Computed values

Ti3CN2 (#129), (100)-oriented surface, t_film = 4.5 Å / r2SCAN / D(E) averaged from about 0.2 eV below to about 0.2 eV above E_F 0.389 states/eV per atom
Cu4Ag5 (#42), (010)-oriented surface, t_film = 11.8 Å / r2SCAN+SOC / D(E) averaged from about 0.2 eV below to about 0.2 eV above E_F 0.312 states/eV per atom
Cu5Sb (C2/m), (010) surface, 7.5 Å film / HSE06 (remark: doubtful) / D(E) averaged from about 0.2 eV below to about 0.2 eV above E_F 0.142 states/eV per atom
Fe2LaSi (#166), (11-20)-oriented surface, t_film = 4.0 Å / PBEsol+SOC / D(E) averaged from about 0.2 eV below to about 0.2 eV above E_F 1.254 states/eV per atom / maximum local spin moment 2.089 μB / largest magnitude of the atomic orbital moment μ_L 0.063 μB
LuSn2 (Cmcm) / r2SCAN / D(E) averaged from about 0.2 eV below to about 0.2 eV above E_F 0.386 states/eV per atom
Al3Rh2Nb, slab cut parallel to the (110) plane, ca. 8 Å thick, in the ordered crystal's own setting / r2SCAN / D(E) averaged from about 0.2 eV below to about 0.2 eV above E_F 0.609 states/eV per atom
Sr3Au2Ge2 (C2/m), (001) surface, 21.7 Å film / r2SCAN / D(E) averaged from about 0.2 eV below to about 0.2 eV above E_F 0.688 states/eV per atom
In4NiSr (#63), (110)-oriented surface, t_film = 12.9 Å / SOGGA / D(E) averaged from about 0.2 eV below to about 0.2 eV above E_F 0.462 states/eV per atom
PtTi2Si2 (#127) / WC / D(E) averaged from about 0.2 eV below to about 0.2 eV above E_F 0.616 states/eV per atom
ScNi2B2C (scandium nickel borocarbide), slab cut parallel to the (100) plane, around 8 Å in thickness, indices relative to the ordered structure's axes, outermost Ni exchanged for Cu / PBEsol / D(E) averaged from about 0.2 eV below to about 0.2 eV above E_F 0.567 states/eV per atom / near-E_F spin polarization 11.04 % / maximum local spin moment 0.106 μB
VPt3Zn2 (P4/mmm), (101) surface, 10.7 Å film / HSE06 / D(E) averaged from about 0.2 eV below to about 0.2 eV above E_F 0.410 states/eV per atom
AlRh5 (#123), (101)-oriented surface, t_film = 10.6 Å / MS-PBEl / D(E) averaged from about 0.2 eV below to about 0.2 eV above E_F 1.160 states/eV per atom
Co2Al3 (R-3m), (10-11) surface, 4.7 Å film / HSE12 / D(E) averaged from about 0.2 eV below to about 0.2 eV above E_F 0.138 states/eV per atom / maximum local spin moment 1.913 μB
YLaBC2 (#107), (100)-oriented surface, t_film = 11.2 Å / LDA / D(E) averaged from about 0.2 eV below to about 0.2 eV above E_F 0.506 states/eV per atom
NiCoSi (#62), (001)-oriented surface, t_film = 14.0 Å / optB86b-vdW / D(E) averaged from about 0.2 eV below to about 0.2 eV above E_F 0.902 states/eV per atom
GaTi3 (#59), (100)-oriented surface, t_film = 4.6 Å / r2SCAN+rVV10 / D(E) averaged from about 0.2 eV below to about 0.2 eV above E_F 1.583 states/eV per atom
FePt2Ni, (100) film, about 9 Å thick / rev-vdW-DF2 / D(E) averaged from about 0.2 eV below to about 0.2 eV above E_F 1.151 states/eV per atom / near-E_F spin polarization -44.86 % / maximum local spin moment 3.106 μB
GaTi2C (#166), (11-20)-oriented surface, t_film = 9.1 Å / PBEsol / D(E) averaged from about 0.2 eV below to about 0.2 eV above E_F 0.706 states/eV per atom
Cr2MoNbC2 (#99), (110)-oriented surface, t_film = 4.3 Å / TM / D(E) averaged from about 0.2 eV below to about 0.2 eV above E_F 0.731 states/eV per atom
GaZnFe4 (#12), (100)-oriented surface, t_film = 14.0 Å / WC / D(E) averaged from about 0.2 eV below to about 0.2 eV above E_F 0.612 states/eV per atom / near-E_F spin polarization -18.35 % / maximum local spin moment 2.744 μB
MnTa2 (#139), (001)-oriented surface, t_film = 19.3 Å / MS-B86bl / D(E) averaged from about 0.2 eV below to about 0.2 eV above E_F 0.626 states/eV per atom
TiB (titanium monoboride) (#63), (100)-oriented surface, t_film = 9.8 Å / PBEsol / D(E) averaged from about 0.2 eV below to about 0.2 eV above E_F 0.543 states/eV per atom
Mo2As3 (#11), (100)-oriented surface, t_film = 12.0 Å / r2SCAN+rVV10 / D(E) averaged from about 0.2 eV below to about 0.2 eV above E_F 0.347 states/eV per atom
ZnIrCrTi (#216), (110)-oriented surface, t_film = 6.4 Å / PBEsol / D(E) averaged from about 0.2 eV below to about 0.2 eV above E_F 0.798 states/eV per atom / near-E_F spin polarization -8.84 % / maximum local spin moment 3.249 μB
AuMgBa (#129), (101)-oriented surface, t_film = 11.9 Å / WC / D(E) averaged from about 0.2 eV below to about 0.2 eV above E_F 0.800 states/eV per atom
BaAuIn2Si (I4mm), (100) surface, 9.2 Å film / HSE06 / D(E) averaged from about 0.2 eV below to about 0.2 eV above E_F 0.586 states/eV per atom
Al2Ti (#59) / r2SCAN+rVV10 / D(E) averaged from about 0.2 eV below to about 0.2 eV above E_F 0.632 states/eV per atom
TaCs2Br6 (#225), (110)-oriented surface, t_film = 7.5 Å / HSE06 (remark: doubtful: the cells may be in different spin or electronic states, so their differences needn't come from the stated change) / D(E) averaged from about 0.2 eV below to about 0.2 eV above E_F 0.569 states/eV per atom
Al2IrRu3Ta2 (#99) / PBEsol / D(E) averaged from about 0.2 eV below to about 0.2 eV above E_F 0.500 states/eV per atom / shear modulus (VRH average) 85.98 GPa / E_VRH 231.3 GPa / elastic tensor component C11 318.2 GPa / elastic tensor component C12 187.2 GPa / elastic tensor component C13 230.6 GPa
Sn4CuPd2 (#166), (10-11)-oriented surface, t_film = 3.7 Å / r2SCAN (remark: doubtful) / D(E) averaged from about 0.2 eV below to about 0.2 eV above E_F 0.678 states/eV per atom
Sn4Cu2Ag, slab cut parallel to the (10-11) plane, around 7 Å in thickness, indices relative to the ordered structure's axes, outermost Sn exchanged for Bi / HSE06 / D(E) averaged from about 0.2 eV below to about 0.2 eV above E_F 0.275 states/eV per atom
Y6In3O2 (I4/mmm), (101) surface, 4.6 Å film / HSE06 / D(E) averaged from about 0.2 eV below to about 0.2 eV above E_F 0.418 states/eV per atom